Calculated properties

## Si(100)-(2×1):H with one H on each dimer atom, etch step (*Ge)2(*SiH)SiH + H2O2(g) → (*Ge)(*SiH)SiH(OH) + *Ge(OH) (H2O2 breaking the Si-Ge back bond; Ge in place of two of the site's Si neighbours), 1.18 nm² cell
rev-vdW-DF2//r2SCAN+rVV10 results
remark: r2SCAN+rVV10 missed its lab check on barriers; a lower path may exist; a structure isn't fully relaxed
E$_{a}$ from the adsorbed state: 0.76 eV
E$_{TS}$ relative to the separated reactants: 0.50 eV
reverse reaction barrier: 3.76 eV
overall activation barrier (maximum energy increase from any state to a subsequent one): 0.76 eV

## amorphous InGaZnO4 of low density (4.75 g/cm³), O atom (bonded to 1 In, 1 Ga and 1 Zn; 3.58 Å from the defect) at interstitial H (charge +1; as a hydroxyl; nearest metals In at 2.6 Å, In at 2.6 Å, Ga at 2.8 Å, Zn at 3.4 Å and In at 3.5 Å)
r²SCAN results
remark: not checked against measurements; a learned potential made the glass; without the cell's charged background, about 0.2 eV higher per unit of positive charge; with the core hole its sign may differ
initial-state chemical shift of the O 1s binding energy from its mean in the defect-free film: 0.21 eV
initial-state ΔBE(O 1s) vs. the same atom without the defect: 0.21 eV

## amorphous SiO$_{2}$ film surface with an areal OH density of 4.1/nm², MoOF4 adsorbed on a full inhibitor layer of (dimethylamino)trimethylsilane (bound by SiMe3(NMe2) + H* → SiC3H9* + C2H7N; 2.8 per nm²), less one molecule per cell,, 1.45 nm² cell
transition-state theory on rev-vdW-DF2//r2SCAN+rVV10 results
remark: not checked against measurements; one patch of a glass that a learned potential made; the slab has a lower form; with estimated vibrations
k$_{B}$ T² d ln k$_{des}$/dT for molecular desorption at 400 °C: 0.60 eV
log10(k$_{des}$/s⁻¹) for molecular desorption at 250 °C: 11.3
log10(k$_{des}$/s⁻¹) for molecular desorption at 400 °C: 12.6

## amorphous oxide with a metal composition of In:Ga:Zn = 1:1:2, In atom (with a share of the trapped electrons; neighbours O at 2.12, 2.20, 2.26, 2.28 and 2.32 Å; nearest metal Ga at 2.93 Å; 3.22 Å from the defect) at interstitial H (charge -1; as a hydroxyl; nearest metals Zn at 2.3 Å, In at 2.5 Å, In at 2.8 Å, Zn at 2.8 Å and Ga at 3.1 Å)
r²SCAN results
remark: such values missed their lab check, which had only other elements; a learned potential made the glass; it may ionize in a larger cell; metals trap two of the electrons, and in HSE06 such forms are almost never as stable as charge +1; includes a lasting rearrangement of the glass
¹¹⁵In quadrupolar coupling constant C_Q: 93 MHz
EFG asymmetry parameter η: 0.55